Computed values

1. monoclinic hafnia, technetium-for-hafnium substitution, charge +1, spin 1, about C1 symmetry, nucleus: Tc with 7 O at 1.93 to 2.15 Å, part of the defect and with the most spin: PBEsol on HSE06 geometries (remark: transition-metal guests' couplings missed their lab check; the orbital term is left out, and may be large) isotropic ⁹⁹Tc hyperfine coupling a -222 MHz, ⁹⁹Tc dipolar hyperfine constant b (A∥ = a + 2b) 37.0 MHz
2. alpha-alumina, Tc replacing Al (Tc_Al), charge +2, spin 1, about C1 symmetry, nucleus: Tc with 6 O at 1.85 to 1.99 Å, part of the defect and with the most spin: DFT-HSE06 (remark: transition-metal guests' couplings missed their lab check; the orbital term is left out, and may be large) isotropic ⁹⁹Tc hyperfine coupling a -337 MHz, ⁹⁹Tc dipolar hyperfine constant b (A∥ = a + 2b) 64.2 MHz